## gaseous Si(iPr)3⁺, singlet, cation of: triisopropylsilicon
ωB97X-D3(BJ) results
stockholder (Hirshfeld) charge on Si: 0.54 e
least positive Hirshfeld charge on one isopropyl ligand: 0.11 e
most positive Hirshfeld charge on one isopropyl ligand: 0.24 e

## gaseous Si(NEt2)(OMe)3, name: (diethylamino)trimethoxysilane
ωB97X-D3(BJ) results
stockholder (Hirshfeld) charge on Si: 0.52 e
Hirshfeld charge on the NEt2 ligand: -0.08 e
Hirshfeld charge summed over the atoms of a single methoxo ligand: -0.15 e

## gaseous Si(CF3)Cl2⁺, singlet, cation of: dichloro(trifluoromethyl)silicon
ωB97X-D3(BJ) results
stockholder (Hirshfeld) charge on Si: 0.63 e
q_Hirshfeld(CF3): 0.09 e
Hirshfeld (stockholder) charge of each Cl atom: 0.14 e

## gaseous SiH3(OH)⁺, doublet, cation of: silanol
ωB97X-D3(BJ) results
stockholder (Hirshfeld) charge on Si: 0.71 e
lowest Hirshfeld charge on a terminal H atom bonded to the central Si: 0.03 e
max. Hirshfeld charge per terminal H on central Si: 0.11 e
Hirshfeld partial charge of the OH fragment: 0.04 e
spin population (Hirshfeld) of the silicon atom: 0.31
min ρ_spin(terminal H on central Si, Hirshfeld): 0.00

## gaseous SiPh(OMe)3⁺, doublet, cation of: trimethoxy(phenyl)silane
ωB97X-D3(BJ) results
stockholder (Hirshfeld) charge on Si: 0.54 e
Hirshfeld charge on the phenyl ligand: 0.69 e
Hirshfeld charge summed over the atoms of a single methoxo ligand: -0.08 e
spin population (Hirshfeld) of the silicon atom: 0.02
Hirshfeld spin population on the phenyl ligand: 0.93
Hirshfeld spin population on each methoxy ligand: 0.01

## gaseous SiCl3(NEt2)⁺, doublet, cation of: trichloro(diethylamino)silane
ωB97X-D3(BJ) results
stockholder (Hirshfeld) charge on Si: 0.42 e
Hirshfeld (stockholder) charge of each Cl atom: -0.01 e
Hirshfeld charge on the NEt2 ligand: 0.59 e
spin population (Hirshfeld) of the silicon atom: 0.03
integrated spin density on each Cl atom (Hirshfeld partitioning): 0.03
diethylamido ligand spin population (Hirshfeld): 0.93

## gaseous SiH3(SMe), name: (methanethiolato)silane
ωB97X-D3(BJ) results
stockholder (Hirshfeld) charge on Si: 0.28 e
q_Hirshfeld of each terminal H on the central Si: -0.06 e
Hirshfeld charge on the methanethiolato ligand: -0.07 e

## gaseous SiEt2, name: diethylsilicon
ωB97X-D3(BJ) results
stockholder (Hirshfeld) charge on Si: 0.20 e
Hirshfeld charge on each ethyl group: -0.10 e

## gaseous SiH(NH2)⁻, doublet, anion of: amidohydridosilicon
ωB97X-D3(BJ) results
remark: more diffuse functions might bind the anion more; the ion is at best metastable
stockholder (Hirshfeld) charge on Si: -0.55 e
Hirshfeld atomic charge of the terminal H on the Si centre: -0.18 e
amido ligand charge (Hirshfeld): -0.28 e
spin population (Hirshfeld) of the silicon atom: 0.85
Hirshfeld spin population of the monatomic H ligand on the central Si: 0.04
Hirshfeld N_α − N_β for the amido ligand: 0.11

## gaseous SiOFBr, name: bromofluorooxosilicon
ωB97X-D3(BJ) results
stockholder (Hirshfeld) charge on Si: 0.60 e
stockholder (Hirshfeld) charge on O: -0.45 e
stockholder (Hirshfeld) charge on F: -0.16 e
stockholder (Hirshfeld) charge on Br: 0.01 e

## gaseous SiF3(OEt)⁺, doublet, cation of: ethoxytrifluorosilane
ωB97X-D3(BJ) results
stockholder (Hirshfeld) charge on Si: 0.77 e
Hirshfeld (stockholder) charge of each F atom: -0.13 e
ethoxide ligand charge (Hirshfeld): 0.61 e
spin population (Hirshfeld) of the silicon atom: 0.02
integrated spin density on each F atom (Hirshfeld partitioning): 0.01
Hirshfeld spin population of the ethoxide ligand: 0.96

## gaseous SiH(OEt), name: ethoxohydridosilicon
ωB97X-D3(BJ) results
stockholder (Hirshfeld) charge on Si: 0.25 e
Hirshfeld atomic charge of the terminal H on the Si centre: -0.12 e
ethoxide ligand charge (Hirshfeld): -0.13 e

## gaseous SiCl3, name: silicon trichloride
ωB97X-D3(BJ) results
stockholder (Hirshfeld) charge on Si: 0.29 e
Hirshfeld (stockholder) charge of each Cl atom: -0.10 e
spin population (Hirshfeld) of the silicon atom: 0.67
integrated spin density on each Cl atom (Hirshfeld partitioning): 0.11

## gaseous SiCl2(NMe2)2, name: dichlorobis(dimethylamino)silane
ωB97X-D3(BJ) results
stockholder (Hirshfeld) charge on Si: 0.41 e
Hirshfeld (stockholder) charge of each Cl atom: -0.14 e
Hirshfeld charge per dimethylamido ligand: -0.07 e

## gaseous SiH(NCO)⁻, doublet, anion of: hydrido(isocyanato)silicon
ωB97X-D3(BJ) results
stockholder (Hirshfeld) charge on Si: -0.34 e
stockholder (Hirshfeld) charge on H: -0.16 e
Hirshfeld charge on the isocyanato ligand: -0.49 e
spin population (Hirshfeld) of the silicon atom: 0.84
spin population (Hirshfeld) of the hydrogen atom: 0.04
Hirshfeld spin population on the isocyanato ligand: 0.12

## gaseous SiCl3(OPh)⁻, doublet, anion of: trichloro(phenoxy)silane
ωB97X-D3(BJ) results
stockholder (Hirshfeld) charge on Si: 0.23 e
lowest net atomic charge on Cl from Hirshfeld population analysis: -0.33 e
most positive Hirshfeld charge on a single Cl atom: -0.23 e
Hirshfeld charge on the phenoxo ligand: -0.36 e
spin population (Hirshfeld) of the silicon atom: 0.53
lowest Hirshfeld atomic spin density among the Cl atoms: 0.06